Simulation summary

We ran DFT (LDA) on a zinc-blende cadmium sulphide(110) slab (d$_{slab}$ = 14.4 Å) and found that its E$_{surf}$ is 0.6 J/m^2.
When the (11-20) surface of Mg4CdS5 [R3m] (8.1 Å film) is calculated with MACE-MPA-0 (machine-learned potential), the E$_{surf}$ is 0.5 J/m^2.
When an orthorhombic palladium diselenide(100) slab [Pbca] (d$_{slab}$ = 15.8 Å) is calculated with DFT (LDA) (remark: doubtful: it includes the strain energy of another functional's geometry), the E$_{surf}$ is 0.6 J/m^2.
When a Ca$_{2}$SeTe(11-20) slab [R3m] (d$_{slab}$ = 9.5 Å) is calculated with DFT-PBEsol, the E$_{surf}$ is 0.4 J/m^2.
We ran DFT-r2SCAN on a hexagonal H$_{4}$NF(10-10) slab (d$_{slab}$ = 3.8 Å) and found that its E$_{surf}$ is 0.2 J/m^2.
When the (11-20) surface of AgAl [P-6m2] (5.8 Å film) is calculated with PET-OMat-S (machine-learned potential), the E$_{surf}$ is 0.8 J/m^2.
When the (100) surface plane of yttrium tantalate (YTaO$_{4}$) [P2$_{1}$] (d$_{slab}$ = 5.1 Å) is calculated with DFT-PBEsol, the E$_{surf}$ is 1.2 J/m^2.
When a B8 aluminum arsenide(11-20) slab (d$_{slab}$ = 7.5 Å) is calculated with DFT-PBEsol, the E$_{surf}$ is 0.6 J/m^2.
When a BiGaZr$_{2}$(010) slab [Amm2] (d$_{slab}$ = 7.8 Å) is calculated with DFT-PBE (remark: doubtful: it includes the strain energy of another functional's geometry), the E$_{surf}$ is 1.4 J/m^2.
When an α-quartz silica(10-10) slab [P3$_{2}$21] (d$_{slab}$ = 11.4 Å) is calculated with BKS (force field) (remark: doubtful: the cell's symmetry or starting geometry may have kept it from a lower structure), the E$_{surf}$ is 3.2 J/m^2. Measurements on it find a surface energy of 1 J/m² (quartz, single crystal, (10-10) face).
When a NiPtGeSi(110) slab [P4mm] (d$_{slab}$ = 4.7 Å) is calculated with DFT-PBEsol, the E$_{surf}$ is 0.9 J/m^2.
When a chalcopyrite copper gallium diselenide(110) slab (d$_{slab}$ = 10.0 Å) is calculated with PBE+U, the E$_{surf}$ is 0.3 J/m^2.
We ran DFT-PBE on a half-Heusler BiPtLu(110) slab [F-43m] (d$_{slab}$ = 11.8 Å) and found that its E$_{surf}$ is 1.0 J/m^2.
We ran PET-MAD-S 1.6 (machine-learned potential) on an IrRu(11-20) slab [P-6m2] (d$_{slab}$ = 9.5 Å) and found that its E$_{surf}$ is 3.4 J/m^2.
We ran DFT-PBEsol on a Bi$_{2}$Sr$_{4}$O(100) slab [I4/mmm] (d$_{slab}$ = 5.1 Å) (remark: doubtful: it includes the strain energy of another functional's geometry) and found that its E$_{surf}$ is 0.7 J/m^2.
We ran PET-MAD-S 1.6 (machine-learned potential) on a β-silicon nitride(0001) slab [P6$_{3}$/m] (d$_{slab}$ = 5.9 Å) and found that its E$_{surf}$ is 2.9 J/m^2. In experiments on Si3N4 (phase not stated), the mean surface energy is 1.8 J/m² (powder, clean, not oxidised).
We ran PET-OMAD-S (machine-learned potential) on an alpha-tungsten diphosphide(100) slab (d$_{slab}$ = 7.4 Å) and found that its E$_{surf}$ is 1.7 J/m^2.
When the (11-20) surface of Ga2PBi [R3m] (8.4 Å film) is calculated with MACE-MPA-0 (machine-learned potential), the E$_{surf}$ is 0.3 J/m^2.
When a Ga$_{3}$AlAs$_{4}$(010) slab [Cm] (d$_{slab}$ = 6.0 Å) is calculated with PET-MAD-S 1.6 (machine-learned potential), the E$_{surf}$ is 0.7 J/m^2.
We ran DFT-PBEsol on a PdPtSi$_{2}$(010) slab [Pmc2$_{1}$] (d$_{slab}$ = 6.1 Å) (remark: doubtful: it includes the strain energy of another functional's geometry) and found that its E$_{surf}$ is 2.2 J/m^2.
When an InGaAsSb(11-20) slab [P3m1] (d$_{slab}$ = 8.6 Å) is calculated with DFT-PBEsol, the E$_{surf}$ is 0.5 J/m^2.
We ran DFT-PBEsol on the (11-20) surface of TiAl [P-6m2] (8.5 Å film) and found that its E$_{surf}$ is 1.7 J/m^2.
When the (001) surface plane of trititanium pentoxide (Ti$_{3}$O$_{5}$) [Cmcm] (d$_{slab}$ = 14.9 Å) is calculated with DFT-PBEsol, the E$_{surf}$ is 1.1 J/m^2.
We ran DFT-PBEsol on a PtPdF$_{6}$(11-20) slab [R-3] (d$_{slab}$ = 7.9 Å) (remark: doubtful: it includes the strain energy of another functional's geometry) and found that its E$_{surf}$ is 0.6 J/m^2.